Simulation summary

| compound | space group | case | theory | remark | highest zone-center phonon frequency [cm⁻¹] |
|---|---|---|---|---|---|
| PbFI | - | ultrathin sheet, +2% uniaxial strain in its plane, at right angles to a shortest lattice vector, other dimensions held | SevenNet-0 (machine-learned potential) | without LO-TO splitting | 238 |
| Mn$_2$Mg$_5$Ga | Pbam | - | PBEsol | without LO-TO splitting | 323 |
| Rb2UF6 | P-62m | - | PBEsol | without LO-TO splitting | 446 |
| Co$_2$Cu$_2$Ni$_3$ | R3m | - | SevenNet-l3i5 (machine-learned potential) | without LO-TO splitting | 339 |
| BaAuAgGe$_2$ | I$\bar{4}$m2 | - | SevenNet-0 (machine-learned potential) | without LO-TO splitting | 154 |
| SrS$_3$ | P$\bar{4}$2$_1$m | - | vdW-DF3-opt2 | without LO-TO splitting | 430 |
| Na$_3$CrCl$_6$ | P$\bar{3}$1c | - | PBEsol | without LO-TO splitting | 348 |
| TaTiRu$_2$ | P4/mmm | - | PET-OMat-S (machine-learned potential) | without LO-TO splitting | 245 |
| RbLiIrF$_6$ | P312 | - | PBEsol | doubtful; without LO-TO splitting | 596 |
| CaOsCoC$_2$ | I$\bar{4}$m2 | - | HISS | without LO-TO splitting | 656 |
| Au$_2$NiSn | P4/mmm | - | r2SCAN | without LO-TO splitting | 181 |
| BaCa$_2$Ag$_3$O$_6$ | C2/m | - | PBEsol | without LO-TO splitting | 564 |
| C6H4S4 | P-1 | at 1.5 GPa | rVV10 | without LO-TO splitting | 3156 |
| GeHf$_5$N$_8$ | F$\bar{4}$3m | - | PBEsol | without LO-TO splitting | 820 |
| CrFe2Rh | I4/mmm | - | PBEsol | doubtful; without LO-TO splitting | 263 |
| TiWIr$_6$ | P$\bar{6}$m2 | - | PBEsol | without LO-TO splitting | 259 |